First-principles data

At the r2SCAN meta-GGA level, a (001)-oriented surface of Ni$_3$Pt (Pmmm) (half a layer of Ni termination above Ni and Pt) shows a work function of 4.3 eV.

At the HSE06 hybrid DFT level, the V$_\text{Ge}$–F$_\text{O}$ complex in alpha-quartz GeO$_2$ (remark: F_O–v_Ge(+1) can rearrange into a lower defect; F_O–v_Ge can rearrange into a lower defect) shows a net spin moment (charge +1) of 0 μB.